Ag₃Al₅ in P2/m, Al_{Ag}⁰ (next to 5 Ag and 7 Al), 32-atom supercell, Ag-rich conditions
functional: LDA
remark: doubtful: it includes the strain energy of another functional's geometry
formation enthalpy: 0.4 eV